DFT results

crystal, symmetry, case, theory, remark, result
C2H5 adsorbed on F-precovered Ir(111) with 11.6 F atoms per nm², -, slab cell with a surface area of 1.03 nm², rev-vdW-DF2, -, net Bader charge of the adsorbate 0.29 e; adsorbate-induced work function change -0.78 eV; highest harmonic vibrational frequency of the adsorbate 3042 1/cm
surface reaction CH2C(CH2)NC_ads → CH2CCH2_ads + CN_ads at the Ni/Si-terminated (111) surface of NiSi, -, -, optB88-vdW//rev-vdW-DF2, not checked against measurements, Δ_rE for separately adsorbed species -0.40 eV
AsGa, -, "Si_{As}–Ga_{As}, charge +1, spin 1, about Cs symmetry, nucleus: Si with 4 Ga at 2.36 to 2.45 Å, part of the defect, 4.05 Å from the atom with the most spin", HSE06 hybrid DFT, the ground state is unsure; the isotropic part lacks core polarization, isotropic hyperfine constant a(²⁹Si) -0.08 MHz; ²⁹Si anisotropic hyperfine parameter b (with A∥ = a + 2b) 0.81 MHz
Ga substituting for Si near the Si3N4/Al0.25Ga0.75N interfaces on both polar faces, -, "interface 1, a-Si3N4 on the metal face of Al0.25Ga0.75N(0001), 5.6 Å into the Si3N4, site coordinated by 4 N", TASK, one site in one model; the glass itself may hold the carrier; includes a wider rearrangement of the stack; involves a charge at which the stack's own anions bond to each other; the same calculation in HSE06 missed its lab check, +1/0 CTL relative to the Al0.25Ga0.75N VBM 0.93 eV
"Sc-substituted Al3Ta(110) (Al-terminated, one Al → Sc, site depth 1.1 Å)", -, -, r²SCAN+rVV10 on rescaled rev-vdW-DF2 geometries, the same calculation in rev-vdW-DF2 missed its lab check on pure metals, "substitution energy of Sc for Al relative to bulk Sc and bulk Al 0.66 eV; solute segregation energy (zero at the corresponding site 4.0 Å deep, negative where this site is more stable) -0.17 eV"
amorphous 2:1:3 indium-gallium-zinc oxide, -, "In atom (bonded to 4 O and 1 H; to 5 O without the defect; 1.84 Å from the defect) at an O vacancy holding one H (charge +1; as H on metal; the missing O was bonded to 2 In and 2 Zn; nearest metals Zn at 1.8 Å, In at 2.0 Å, In at 2.5 Å, Zn at 2.7 Å and In at 3.5 Å)", r2SCAN meta-GGA, "such values missed their lab check, which had only other elements; a learned potential made the glass", ¹¹⁵In quadrupolar coupling constant C_Q 172 MHz; EFG tensor asymmetry 0.59
amorphous 1:3:2 indium-gallium-zinc oxide, -, "O atom (bonded to 1 In and 2 Ga; 3.66 Å from the defect) at interstitial H (charge +1; as a hydroxyl; nearest metals Ga at 2.5 Å, Ga at 2.5 Å, Ga at 3.3 Å, Zn at 3.4 Å and Ga at 3.5 Å)", r2SCAN meta-GGA, such values missed their lab check; a learned potential made the glass, ¹⁷O quadrupolar coupling constant C_Q 5.33 MHz; EFG tensor asymmetry 0.43
reaction Si2H6* → 2 SiH3* on Si-terminated IrSi(011) (axes b < a < c) precovered with 5.1 F per nm², -, slab cell with a surface area of 1.57 nm², harmonic transition-state theory on r²SCAN+rVV10//rev-vdW-DF2, "the same calculation in rev-vdW-DF2 missed its lab check on clean surfaces' barriers; an adsorbed state may be short-lived; it may split as it lands; only an estimate, as no saddle converged; further bonds break past the saddle", log10 k_fwd (s⁻¹) at 200 °C 6.0; log10 k_fwd (s⁻¹) at 300 °C 7.2; log10 k_fwd (s⁻¹) at 400 °C 8.0
a shorted capacitor of polar (Pca21) Hf0.5Zr0.5O2 (111) between Pt(111) electrodes, -, "6 cation planes thick, ordered alloy, fcc Pt strained to fit the film, abrupt single-domain model, polarization counted from cubic fluorite, with 1/2 O added for each outermost cation at its top interface, polarized away from the top interface", TASK on r²SCAN+rVV10 geometries, the same calculation in HSE06 missed its lab check; an electrode reconstructed, electron Schottky barrier height with polarization pointing away from the interface 3.76 eV; electron barrier Φ_e at the interface with positive bound polarization charge 2.88 eV; φ_Bp at the interface where P points from the electrode into the film 1.54 eV; depth of the valence-band maximum below the electrode Fermi level (P toward the interface) 2.42 eV
reaction tmm* → CH2C(CH)CH2* + H* on Al-terminated Ni2Al3(10-11), -, tmm: trimethylenemethane, harmonic transition-state theory on RPBE//rev-vdW-DF2, -, "log10 k_fwd (s⁻¹) at 200 °C -6.9; log10 k_fwd (s⁻¹) at 300 °C -3.4; log10 k_fwd (s⁻¹) at 400 °C -0.9; log10(k_rev/s⁻¹) at 300 °C, per site at unit coverages -1.1"
the reaction HCl* → Cl* + H* on Ni(111), -, -, RPBE//rev-vdW-DF2, "the path may rise further; only an estimate, as no saddle converged; the top lies below the separated reactants or products", energy of the activated complex relative to the reactant in the gas phase 0.07 eV
cubic GaSb, F-43m, "Sb primary knock-on atom (PKA), [1 0.08 0.09] recoil in a 144-atom cell at 0 K, 4-fold Ga coordination, launched 55° from the vector to a bonded neighbour, initial line of flight passing 1.6 Å from the Ga atom 4.8 Å ahead", r²SCAN molecular dynamics, not checked against measurements, stored energy of the relaxed damage for a recoil energy of 14.3 eV 1.40 eV; stored energy of the relaxed damage for a recoil energy of 15.7 eV 6.72 eV; stored energy of the relaxed damage for a recoil energy of 17.2 eV 6.50 eV